First-principles data

rev-vdW-DF2 predicts that an ordered monolayer of the carboxylic acid C12H22O2 (R-COOH → RCOO* + ½ H2, R = undec-10-enyl) on bare Ta(110) (4.35 molecules per nm², 1 per cell) (remark: this kind of calculation missed its lab check; a carboxylate has bent over, and binds through its carbon too) has a monolayer thickness (from the uncoated surface's top atom to the molecules', not counting H) of 13.0 Å.
rev-vdW-DF2 gives an ordered monolayer of the sulfonic acid C8H18O3S (R-SO3H → RSO3* + ½ H2, R = octyl) on adsorbate-free Al(111) surface (4.84 molecules per nm², 1 per cell) (remark: this kind of calculation missed its lab check) a monolayer thickness (from the uncoated surface's top atom to the molecules', not counting H) of 11.5 Å.
rev-vdW-DF2 predicts that an ordered monolayer of the carboxylic acid C19H38O2 (R-COOH → RCOO* + ½ H2, R = octadecyl) on clean TiN(100) surface (4.48 molecules per nm², 2 per cell) (remark: this kind of calculation missed its lab check) has a monolayer thickness (from the uncoated surface's top atom to the molecules', not counting H) of 21.2 Å.
rev-vdW-DF2 predicts that an ordered monolayer of the alkene C8H7F9 (Si-H* + R-CH=CH2 → Si-CH2CH2R*, R = 1H,1H,2H,2H-perfluorohexyl) on Si(111):H (1 H per topmost Si) (2.23 molecules per nm², 2 per cell) (remark: this kind of calculation missed its lab check) has a monolayer thickness (from the uncoated surface's top atom to the molecules', not counting H) of 8.1 Å.
rev-vdW-DF2 gives an ordered monolayer of the phosphonic acid C11H26NO3P (R-PO(OH)2 → RPO3H* + ½ H2, R = 11-aminoundecyl) on clean RuAl(110) surface (3.19 molecules per nm², 2 per cell) (remark: this kind of calculation missed its lab check; r2SCAN+rVV10's magnetism here may be an artefact) a monolayer thickness (from the uncoated surface's top atom to the molecules', not counting H) of 11.3 Å.
rev-vdW-DF2 gives an ordered monolayer of the amine C4H11N (R-NH2 → RNH2*, R = butyl) on bare tetragonal SrTiO3(001), TiO2-ended (3.3 molecules per nm², 1 per cell) (remark: this kind of calculation missed its lab check) a monolayer thickness (from the uncoated surface's top atom to the molecules', not counting H) of 4.3 Å.
rev-vdW-DF2 gives an ordered monolayer of the sulfonic acid C18H38O3S (R-SO3H → RSO3* + H*, R = octadecyl, H* on a surface anion) on clean alpha-Al2O3 (1-102) (4.11 molecules per nm², 1 per cell) (remark: this kind of calculation missed its lab check) a monolayer thickness (from the uncoated surface's top atom to the molecules', not counting H) of 18.5 Å.
rev-vdW-DF2 predicts that an ordered monolayer of the thiol C6H6S (R-SH → RS* + H*, R = phenyl, H* on a surface anion) on bare monoclinic ZrO2(001) substrate (3.73 molecules per nm², 1 per cell) (remark: this kind of calculation missed its lab check) has a monolayer thickness (from the uncoated surface's top atom to the molecules', not counting H) of 4.4 Å.
rev-vdW-DF2 gives an ordered monolayer of the carboxylic acid C8H8O2 (R-COOH → RCOO* + ½ H2, R = benzyl) on clean NiAl(110) surface (4.33 molecules per nm², 2 per cell) (remark: this kind of calculation missed its lab check) a monolayer thickness (from the uncoated surface's top atom to the molecules', not counting H) of 7.4 Å.
rev-vdW-DF2 predicts that an ordered monolayer of the amine C4H11N (R-NH2 → RNH2*, R = butyl) on adsorbate-free Au(111) surface (5.49 molecules per nm², 2 per cell) (remark: this kind of calculation missed its lab check; without the herringbone reconstruction; not every molecule is bonded to the surface) has a monolayer thickness (from the uncoated surface's top atom to the molecules', not counting H) of 7.5 Å.
rev-vdW-DF2 gives an ordered monolayer of the carboxylic acid C7HF5O2 (R-COOH → RCOO* + H*, R = pentafluorophenyl, H* on a surface anion) on bare monoclinic HfO2(001) substrate (2.53 molecules per nm², 2 per cell) (remark: this kind of calculation missed its lab check; includes a rearrangement of the surface) a monolayer thickness (from the uncoated surface's top atom to the molecules', not counting H) of 6.2 Å.
rev-vdW-DF2 predicts that an ordered monolayer of the carboxylic acid C13H26O2 (R-COOH → RCOO* + ½ H2, R = dodecyl) on adsorbate-free Ti(0001) surface (4.49 molecules per nm², 1 per cell) (remark: this kind of calculation missed its lab check; r2SCAN+rVV10's magnetism here may be an artefact; a carboxylate has bent over, and binds through its carbon too; without spin, though the layer may be magnetic) has a monolayer thickness (from the uncoated surface's top atom to the molecules', not counting H) of 13.7 Å.
rev-vdW-DF2 predicts that an ordered monolayer of the phosphonic acid C11H23O3P (R-PO(OH)2 → RPO3H* + ½ H2, R = undec-10-enyl) on bare Ag(111) (3.97 molecules per nm², 2 per cell) (remark: this kind of calculation missed its lab check) has a monolayer thickness (from the uncoated surface's top atom to the molecules', not counting H) of 13.1 Å.
rev-vdW-DF2 predicts that an ordered monolayer of the carboxylic acid C13H26O2 (R-COOH → RCOO* + H*, R = dodecyl, H* on a surface anion) on clean GaN(10-10) surface (4.06 molecules per nm², 2 per cell) (remark: this kind of calculation missed its lab check) has a monolayer thickness (from the uncoated surface's top atom to the molecules', not counting H) of 13.5 Å.
rev-vdW-DF2 gives an ordered monolayer of the sulfonic acid C6H6O3S (R-SO3H → RSO3* + ½ H2, R = phenyl) on adsorbate-free Cu(100) surface (4.51 molecules per nm², 2 per cell) (remark: this kind of calculation missed its lab check) a monolayer thickness (from the uncoated surface's top atom to the molecules', not counting H) of 7.0 Å.
rev-vdW-DF2 gives an ordered monolayer of the alcohol C10H5F17O (R-OH → RO* + H*, R = 1H,1H,2H,2H-perfluorodecyl, H* on a surface anion) on bare rutile SnO2(110) (3.11 molecules per nm², 2 per cell) (remark: this kind of calculation missed its lab check; sensitive to the slab's thickness) a monolayer thickness (from the uncoated surface's top atom to the molecules', not counting H) of 11.4 Å.
rev-vdW-DF2 gives an ordered monolayer of the alcohol C18H38O (R-OH → RO* + H*, R = octadecyl, H* on a surface anion) on bare w-ZnO(10-10) (4.47 molecules per nm², 3 per cell) (remark: this kind of calculation missed its lab check; protons moved, so the layer isn't quite the equation's product) a monolayer thickness (from the uncoated surface's top atom to the molecules', not counting H) of 18.8 Å.
rev-vdW-DF2 predicts that an ordered monolayer of the alcohol C18H38O (R-OH → RO* + H*, R = octadecyl, H* on a surface anion) on clean AlN(10-10) surface (4.32 molecules per nm², 2 per cell) (remark: this kind of calculation missed its lab check) has a monolayer thickness (from the uncoated surface's top atom to the molecules', not counting H) of 18.4 Å.
rev-vdW-DF2 gives an ordered monolayer of the alcohol C12H26O (R-OH → RO* + ½ H2, R = dodecyl) on adsorbate-free Rh(111) surface (4.02 molecules per nm², 1 per cell) (remark: this kind of calculation missed its lab check) a monolayer thickness (from the uncoated surface's top atom to the molecules', not counting H) of 12.1 Å.
rev-vdW-DF2 gives an ordered monolayer of the thiol C8H18S (R-SH → RS* + ½ H2, R = octyl) on bare CoSi2(111), ending in a Si-Co-Si trilayer (5.47 molecules per nm², 2 per cell) (remark: this kind of calculation missed its lab check) a monolayer thickness (from the uncoated surface's top atom to the molecules', not counting H) of 11.8 Å.
rev-vdW-DF2 gives an ordered monolayer of the carboxylic acid C7H5F9O2 (R-COOH → RCOO* + ½ H2, R = 1H,1H,2H,2H-perfluorohexyl) on adsorbate-free Mo(110) surface (2.38 molecules per nm², 1 per cell) (remark: this kind of calculation missed its lab check; a carboxylate has bent over, and binds through its carbon too) a monolayer thickness (from the uncoated surface's top atom to the molecules', not counting H) of 7.1 Å.
rev-vdW-DF2 predicts that an ordered monolayer of the thiol C18H38S (R-SH → RS* + ½ H2, R = octadecyl) on bare W(110) (4.04 molecules per nm², 2 per cell) (remark: this kind of calculation missed its lab check) has a monolayer thickness (from the uncoated surface's top atom to the molecules', not counting H) of 18.6 Å.
rev-vdW-DF2 predicts that an ordered monolayer of the alkene C20H40 (C-H* + R-CH=CH2 → C-CH2CH2R*, R = octadecyl) on H-capped diamond(111), each top C atom bonded to exactly one H (5.21 molecules per nm², 2 per cell) (remark: this kind of calculation missed its lab check) has a monolayer thickness (from the uncoated surface's top atom to the molecules', not counting H) of 23.9 Å.
rev-vdW-DF2 gives an ordered monolayer of the carboxylic acid C11H5F17O2 (R-COOH → RCOO* + H*, R = 1H,1H,2H,2H-perfluorodecyl, H* on a surface anion) on bare rutile TiO2(110) (3.49 molecules per nm², 2 per cell) (remark: this kind of calculation missed its lab check; sensitive to the slab's thickness; protons moved, so the layer isn't quite the equation's product) a monolayer thickness (from the uncoated surface's top atom to the molecules', not counting H) of 14.5 Å.